DFT results

With rVV10, we obtain for 2H-NbSe2 (+2% uniaxial strain along [11-20], other dimensions held) a N(E) within ~0.2 eV of EF of 1.034 states/eV per atom, a strain energy of 3.565 meV atom⁻¹ and a uniaxial tensile stress (negative in compression) of 2.436 GPa. Calculations on C54 TiGe2 [Fddd] with r2SCAN meta-GGA yield a N(E) within ~0.2 eV of EF of 0.334 states/eV per atom.